low-density amorphous structure of InGaZnO4 at 4.75 grams per cubic centimetre, O atom (neighbours Ga at 1.80 Å (which has 3 O), Ga at 1.86 Å (4 O), Zn at 2.01 Å (4 O); 2.18 Å from the defect) at an O vacancy (charge +2; the missing O was bonded to 1 In, 1 Ga and 1 Zn; nearest metals Zn at 1.9 Å, In at 2.2 Å, Ga at 2.5 Å, Ga at 3.2 Å and Ga at 3.3 Å), smeared by 1 eV, energy axis anchored to the peak position measured for ZnO
functional: r2SCAN with half a core hole
remark: such values missed their lab check; a learned potential made the glass
E_onset (O K-edge, σ = 0.25 Mb): 532.50 eV
O K-edge XAS intensity-weighted average energy (IWAE, 528–548 eV): 538.99 eV
energy of the 1st of 3 peaks in the oxygen K-edge X-ray absorption spectrum: 534.6 eV
O K-edge XAS peak position (peak 2 of 3): 538.0 eV
hν at O K-edge XAS peak 3 of 3: 539.6 eV